{"formula": "wurtzite AlN", "case": "(Nᵢ + Si_Al) complex, charge -1, spin 1/2, about C1 symmetry, nucleus: Al with 4 N at 1.89 to 1.91 Å, 2.69 Å from the atom with the most spin", "xc": "HSE06", "remark": "this charge is never the stable one; the isotropic part lacks core polarization", "²⁷Al Fermi contact coupling A_iso [MHz]": -3.62, "²⁷Al anisotropic hyperfine constant b (A∥ = a + 2b) [MHz]": 6.86}
{"formula": "reaction Ni(tmeda)Cl2* + SiH3* → Ni(tmeda)Cl* + SiH3Cl* on Ni/Si-terminated NiSi(010) (axes b < a < c)", "case": "tmeda: tetramethylethylenediamine", "xc": "optB88-vdW//rev-vdW-DF2", "remark": "this method puts whole depositions too far uphill; a pose with a barely broken bond is lower", "ΔE of reaction with adsorbates at infinite separation [eV]": -0.15}
{"formula": "reaction AlH3(N(CH3)3)* → AlH3* + N(CH3)3* on Al-terminated θ-CuAl2(001) precovered with 21.9 Cu per nm²", "case": "1.46 nm² cell", "xc": "harmonic transition-state theory on rev-vdW-DF2", "remark": "this method missed its lab check on clean surfaces' barriers; the surface itself rearranges; the layer rearranges into a lower form than its reference; an adsorbed state may be short-lived; it may split as it lands; the layer has a lower arrangement that the search missed; counts from the reactant's rearranged layer; the layer is metastable; may be too fast, as any rise to the separated fragments isn't counted", "log10(k1/s⁻¹), forward step, T = 200 °C": 5.7, "log10(k1/s⁻¹), forward step, T = 300 °C": 7.0, "log10(k1/s⁻¹), forward step, T = 400 °C": 8.0}
{"formula": "In-Ga-Zn oxide (amorphous, 5:1:6 metal atomic ratio)", "case": "O atom (bonded to 2 In and 2 Zn at 1.95 to 2.31 Å), defect-free, quenched sample 6", "xc": "LAK on r2SCAN geometries", "remark": "such values missed their lab check; a learned potential made the glass", "¹⁷O C_Q [MHz]": -2.70}
{"formula": "a-GaZnO (Ga:Zn = 1:2)", "case": "O atom (bonded to 2 Ga and 2 Zn; 3.32 Å from the defect) at an O vacancy holding one H (charge -1; as H on metal; the missing O was bonded to 2 Ga and 1 Zn; nearest metals Zn at 1.8 Å, Ga at 1.9 Å, Ga at 2.1 Å, Zn at 2.7 Å and Ga at 3.4 Å)", "xc": "r²SCAN", "remark": "such values missed their lab check; a learned potential made the glass; metals trap two of the electrons, and in HSE06 such forms are almost never as stable as charge +1", "¹⁷O C_Q [MHz]": -1.60, "asymmetry parameter η of the electric field gradient tensor": 0.42}
{"formula": "a-InZnO (In:Zn = 1:3)", "case": "Zn atom (bonded to 4 O; 3.07 Å from the defect) at an O vacancy (charge 0; the missing O was bonded to 1 In and 3 Zn; nearest metals Zn at 1.6 Å, Zn at 1.8 Å, Zn at 1.8 Å, In at 2.6 Å and Zn at 3.1 Å)", "xc": "LAK on r2SCAN geometries", "remark": "such values missed their lab check; a learned potential made the glass; the sign means little, as η is near 1", "⁶⁷Zn quadrupole coupling C_Q (eQV_zz/h) [MHz]": 24.4}
{"formula": "a-InGaO (In:Ga = 1:2)", "case": "In atom (bonded to 6 O; to 5 O without the defect; 2.47 Å from the defect) at an O vacancy holding two H (charge +2; as one H on metal and a hydroxyl; the missing O was bonded to 1 In and 2 Ga; nearest metals Ga at 1.9 Å, In at 2.2 Å, Ga at 2.5 Å, Ga at 2.8 Å and Ga at 3.6 Å)", "xc": "r²SCAN", "remark": "such values missed their lab check, which had only other elements; a learned potential made the glass", "¹¹⁵In nuclear quadrupole coupling constant (C_Q) [MHz]": -204, "asymmetry parameter η of the electric field gradient tensor": 0.89}
{"formula": "zinc-blende GaP", "case": "(Hᵢ + V_P) complex, charge -1, spin 1/2, about Cs symmetry, nucleus: P with 4 Ga at 2.35 to 2.40 Å, 2.4 Å from the atom with the most spin", "xc": "r2SCAN on HSE06 geometries", "spin density integrated over the atom's Voronoi cell [electrons]": 0.075}
{"formula": "amorphous In-Ga-Zn oxide (In:Ga:Zn = 2:1:3)", "case": "O atom (bonded to 2 In and 1 Zn at 1.92 to 2.09 Å), defect-free, quenched sample 3", "xc": "r2SCAN with semicore states", "remark": "such values missed their lab check; a learned potential made the glass", "¹⁷O C_Q [MHz]": 4.96}
{"formula": "the gas-phase dissociation TiCl4(py)⁺ → TiCl3(py)⁺ + Cl", "case": "py: pyridine", "xc": "ωB97M-V//ωB97X-D3(BJ)", "remark": "not checked against measurements", "energy change on dissociation at 0 K [eV]": 0.57}
{"formula": "1L-SnSe₂ on polar 1L-Al₂Se₃ (α-In₂Se₃ type)", "case": "1×1 on 1×1 cells, the polar layer strained to fit, the polar layer's dipole towards SnSe2, which lies on its fourfold side", "xc": "rev-vdW-DF2", "remark": "not checked against measurements; rough, as the gap is nearly or fully closed; sensitive to the choice of valence shells", "binding energy per area between adjacent layers [meV/Å^2]": 17.22, "perpendicular distance between facing atomic planes of neighbouring layers [Å]": 3.110}
{"formula": "β-Si3N4", "sg": "P63/m", "case": "Al on Si's site next to C on Si's site, net spin 2 μB at charge +1 and 1 μB at charge 0", "xc": "HISS + one-dimensional multiphonon theory with HSE06 coupling", "remark": "the same atoms are lower as another defect; a lower electronic state was found; a real capture probably passes through an excited state; such values missed their lab check badly, and real capture can be far faster", "direct NMP hole capture cross section, 300 K, charge state 0 [cm²]": 3.9e-16}
{"formula": "gas-phase dissociation YCl2(NEt2)⁺ → YCl2 + NEt2⁺ (rearranged)", "xc": "ωB97M-V//ωB97X-D3(BJ)", "remark": "not checked against measurements", "energy change on dissociation at 0 K [eV]": 1.35}
{"formula": "In-Ga-Zn oxide (amorphous, 2:1:2 metal atomic ratio)", "case": "O atom (neighbours Ga at 1.84 Å (which has 4 O), Zn at 1.87 Å (3 O), Zn at 1.91 Å (4 O); 3.33 Å from the defect) at an O vacancy (charge 0; the missing O was bonded to 2 In and 1 Zn; nearest metals In at 1.9 Å, Zn at 2.3 Å, Zn at 2.6 Å, In at 2.7 Å and Zn at 3.2 Å)", "xc": "r2SCAN with half a core hole", "remark": "such values missed their lab check; a learned potential made the glass; it may ionize in a larger cell", "O K-edge absorption onset shift relative to the same atom without the defect [eV]": -0.10, "shift of the intensity-weighted mean energy of the O K-edge absorption vs. the same atom with the defect absent [eV]": 0.39}
{"formula": "ZrHfO₄", "sg": "Pc, No. 7", "case": "(Ta_Hf + La_Zr) complex, polar orthorhombic phase, Hf and Zr in alternate (001) planes, charge +1, spin 1/2, about C1 symmetry, nucleus: Hf with 7 O at 2.01 to 2.33 Å, 2.08 Å from the atom with the most spin", "xc": "HSE06", "remark": "a lower, rearranged state exists; the isotropic part lacks core polarization", "hafnium-177 hyperfine interaction tensor eigenvalue closest to zero [MHz]": -23.2, "intermediate-magnitude principal value of the ¹⁷⁷Hf hyperfine tensor [MHz]": -24.4, "principal component of A(¹⁷⁷Hf) with the largest absolute value [MHz]": -26.9}
{"formula": "α-cristobalite SiO2(101) with 4.9 single silanols per nm²", "case": "band of the Si-O stretch of O bonded to Mg and Si (the higher in wavenumber of 2 such; one mode per cell) at the reacting site before the step Mg-O-H* + HfCl4 → Mg-O-HfCl3* + HCl (earlier: MgCp2 binds at O-H and loses Cp as CpH, then H2O replaces the grafted group's Cp with OH, releasing CpH), 1.6 nm² cell", "xc": "PBEsol", "remark": "not checked against measurements; other bonds also changed, which the equation doesn't show", "absolute IR intensity A per cell (E-field perpendicular to the surface) [km/mol]": 270}
{"formula": "beryllium-doped wurtzite ZnO (8.33% of cation sites)", "case": "(0001) film at +3% biaxial strain, one quasi-random Zn44Be4O48 cell", "xc": "LDA", "remark": "the same calculation in r2SCAN+rVV10 missed its lab check", "electronic dielectric constant in the basal plane": 4.75, "ε∞ parallel to c": 4.74}
{"formula": "decomposition CHCHCHCHCHCCHCH* → CHCHCHCHCCHCH* + CH* on CuAl(001) in its η2 phase (Al/Cu-terminated, axes b < c < a)", "xc": "rev-vdW-DF2", "remark": "this method missed its lab check", "energy barrier for the surface reaction from the adsorbed initial state [eV]": 1.57}
{"formula": "Ge(111), with one H on each top Ge atom", "case": "etch step (*Ge)SiH2(OH) + H2O(g) → *GeH + SiH2(OH)2(g) (H2O breaking the last Si-Ge back bond), 1.25 nm² cell", "xc": "transition-state theory on RPBE//r2SCAN+rVV10", "remark": "r2SCAN+rVV10 missed its lab check on barriers", "log10 reaction rate (s⁻¹ per free site, from gas, 1 Torr, 25 °C)": -16.9, "log10 reaction rate (s⁻¹ per free site, from gas, 1 Torr, 250 °C)": -8.7, "log10 reaction rate (s⁻¹ per free site, from gas, 1 Torr, 600 °C)": -4.2, "log base 10 of the per-second reaction rate constant of the adsorbed species at 25 °C": -9.2}
{"formula": "the reaction HfI3* → HfI2* + I* on Hf/N-terminated HfN(100)", "xc": "harmonic transition-state theory on rev-vdW-DF2", "remark": "this method missed its lab check on barriers", "log10(k1/s⁻¹), forward step, T = 200 °C": 10.4, "log10(k1/s⁻¹), forward step, T = 300 °C": 10.7, "log10(k1/s⁻¹), forward step, T = 400 °C": 11.0, "log10(k_rev/s⁻¹) at 300 °C, per site at unit coverages": 9.9}
{"formula": "a C dangling bond (backed by three Si) with B in place of the C near the interface of SiO2 on the polar faces of 4H-SiC", "case": "1.0 Å into the 4H-SiC from interface 2, the C face, (000-1), of 4H-SiC against SiO2", "xc": "TASK", "remark": "one site in one model; shallow levels aren't counted", "equilibrium charge state for EF = E_VBM of 4H-SiC [e]": 1, "q at EF = E_CBM (4H-SiC) [e]": -1}
{"formula": "zinc-blende SiC", "case": "W_Si, 3C polytype, charge +1, spin 1/2, about D2d symmetry, nucleus: C with 4 Si at 1.87 to 1.89 Å, 4.77 Å from the atom with the most spin, mean of 8 alike", "xc": "PBEsol on HSE06 geometries", "remark": "not a gapped ground state in this method", "isotropic HFCC for ¹³C [MHz]": 5.63, "¹³C anisotropic hyperfine parameter b (A∥ = a + 2b) [MHz]": 0.38, "spin density integrated over the atom's Voronoi cell [electrons]": 0.004}
{"formula": "amorphous indium tin zinc oxide (In:Sn:Zn = 1:1:1 in atomic ratio) with interstitial hydrogen", "case": "mean over O sites bonded to 2 In + 2 Sn", "xc": "r²SCAN", "remark": "a learned potential made the glass; not checked against measurements", "relative site energy versus the average O site (q = +1) [eV]": 0.42}
{"formula": "In-Ga-Zn oxide (amorphous, 3:1:1 metal atomic ratio)", "case": "Ga atom (bonded to 4 O; 3.85 Å from the defect) at an O vacancy with one H 2.2 Å away (charge -1; as H on metal; the missing O was bonded to 4 In; the metals nearest to the vacant site are In at 1.8 Å, In at 2.0 Å, In at 2.4 Å, In at 2.6 Å and In at 3.7 Å)", "xc": "LAK on r2SCAN geometries", "remark": "such values missed their lab check; a learned potential made the glass; it may ionize in a larger cell; metals trap two of the electrons, and in HSE06 such forms are almost never as stable as charge +1", "⁷¹Ga quadrupolar coupling constant C_Q [MHz]": 22.8}
{"formula": "monoclinic HfO2", "sg": "P21/c", "case": "Ce on Hf's site, with the pure elements as reservoirs", "xc": "HSE06", "remark": "a hybrid suits this metal reservoir poorly; not checked against measurements", "defect formation energy at mid-gap [eV]": 0.64, "equilibrium charge state for a mid-gap Fermi level [e]": 0.00, "defect formation energy of the 0 charge state for EF at the valence band edge [eV]": 0.64, "defect formation energy of the -1 charge state for EF at the valence band edge [eV]": 4.27}
{"formula": "rutile SnO₂", "case": "Y_Sn, charge +1, spin 1, about C2v symmetry, nucleus: Sn with 6 O at 1.99 to 2.16 Å, 2.16 Å from the atom with the most spin, mean of 2 alike", "xc": "HSE06", "remark": "the isotropic part lacks core polarization", "smallest-magnitude ¹¹⁹Sn A-tensor principal component [MHz]": 52.3, "¹¹⁹Sn hyperfine A-tensor eigenvalue with the second-largest absolute value [MHz]": 55.8, "largest-magnitude ¹¹⁹Sn A-tensor principal component [MHz]": 62.5}
{"formula": "SiH4 adsorbed on Mo(110) precovered with 6.2 I per nm²", "case": "1.12 nm² cell", "xc": "optB88-vdW//rev-vdW-DF2", "remark": "the same calculation in rev-vdW-DF2 missed its lab check on clean surfaces; the layer rearranges into a higher form than its reference, and a lower one may exist; it may split as it lands", "surface binding energy of the adsorbate, Eb (negative if bound) [eV]": -0.19}
{"formula": "amorphous Ga-Zn oxide (Ga:Zn = 2:1)", "case": "O vacancy holding one H (charge 0; as H on metal; the missing O was bonded to 2 Ga and 1 Zn; nearest metals Ga at 1.7 Å, Ga at 1.9 Å, Zn at 2.0 Å, Zn at 3.1 Å and Ga at 3.3 Å)", "xc": "LAK on r2SCAN geometries", "remark": "not checked against measurements; a learned potential made the glass; it may ionize in a larger cell; this form is never the stable one in HSE06", "RMS field spread σB of the whole In, Ga and H EPR hyperfine pattern about its center of gravity [mT]": 123.3, "standard deviation of the full EPR spectrum due to In, Ga and H hyperfine splittings excluding the largest-contributing nucleus [mT]": 9.6, "spin-density participation ratio normalised to a cell of about 170 atoms": 0.026}
{"formula": "Zn-Ti co-doped wurtzite AlN with 8.33% Zn and 8.33% Ti on the cation sites", "case": "(0001) film at -1% biaxial strain, one quasi-random Al40Zn4Ti4N48 cell, uniform polarization reversal through the layered hexagonal structure", "xc": "r2SCAN+rVV10", "volume per cation site at the transition state [Å³]": 18.87, "transition-state c/a ratio": 1.454, "calculated Eg (at the transition state) [eV]": 1.5}
{"formula": "Zn₇MgSe₈", "sg": "F4̄3m, No. 216", "case": "S_Se, an ordered alloy, on the 16e site with 3 Zn + 1 Mg neighbours at a mean 2.47 Å", "xc": "HSE06", "only thermodynamically stable charge state [e]": 0.00}
{"formula": "adlayer of tmeda on Al-terminated Ni2Al3(10-11)", "case": "1.21 nm² cell, tmeda: tetramethylethylenediamine", "xc": "optB88-vdW//rev-vdW-DF2", "remark": "not checked against measurements", "integral adsorption energy per adsorbate at 0.8 nm⁻² (negative if bound) [eV]": -1.72, "integral adsorption energy per adsorbate at 1.7 nm⁻² (negative if bound) [eV]": -1.47, "integral adsorption energy per adsorbate at 2.5 nm⁻² (negative if bound) [eV]": -1.29}
{"formula": "amorphous SiO_x (x = 1.5) in a supercell of composition Si₄₄O₆₆", "case": "reaction Si-Si + H2 → Si-H + H-Si of one molecule with one Si-Si bond, at one 2.36 Å bond picked for a low transition state and for a low product, with the attacked Si bonded to 2 O and 2 Si, and the leaving Si to 2 O and 2 Si at angles of 100°, 101° and 108° to the bond", "xc": "r2SCAN+rVV10", "remark": "barely checked against measurements; the glass is a bond-switching model; other bonds change too; probably about 0.2 eV too low, to judge by coupled cluster on molecules; the highest of 2 saddles", "energy of the activated complex relative to the free gas and the bare glass [eV]": 1.76, "ETS − E(lowest state of the molecule beside the bond) [eV]": 1.43}